DFT results

Mo₂N(001) slab (β phase, Mo/N termination) with MoO(HCl)(NH)Cl₃ adsorbed / rev-vdW-DF2 (remark: some starts fell apart, so it may be short-lived) / intra-adsorbate Mo–N bond length: 2.02 Å / intra-adsorbate N–H bond length: 1.04 Å / intra-adsorbate Mo–O bond length: 1.92 Å